homogeneous gas reaction in which HfI$_4$ and TiCl$_4$ swap ligands to yield HfClI$_3$ and TiCl$_3$I
functional: ωB97X-D3(BJ)
d(Hf–Cl) of the new bond in the first product: 2.31 Å
MBO of the newly formed Hf–Cl bond in product 1: 1.20
Hf Hirshfeld charge (first product): 0.45 e
Ti-I bond length in the second product (bond formed by the reaction): 2.50 Å
MBO of the newly formed Ti–I bond in product 2: 1.30
Hirshfeld charge at the Ti center of the second product: 0.36 e

reactant complex (RC) of the protolysis HfCl$_3$F(g) + HF(g) → HfCl$_2$F$_2$(g) + HCl(g), 2S+1 = 1
functional: ωB97X-D3(BJ)
r_Hf–Cl (bond cleaved in the reaction): 2.39 Å
Mayer bond order (MBO) of the Hf–Cl bond cleaved during the reaction: 0.95
r_H–F (bond cleaved in the reaction): 0.95 Å
Mayer bond order (MBO) of the H–F bond cleaved during the reaction: 0.89
Hf-F internuclear distance for the bond formed in going from reactants to products: 2.45 Å
MBO(Hf–F) for the bond formed during the reaction: 0.22